PET-MAD-S 1.6 (machine-learned potential) run on CaRb2H4 (I4/mmm, #139), (001) slab, 21.9 Å film finished: surface energy = 0.18 J/m²
GGA-PBE run on Zn2Cd4S3Se3 (P3m1, #156), neutral Zn self-interstitial, 36-atom cell, from the pure elements finished: formation energy E_f = 1.76 eV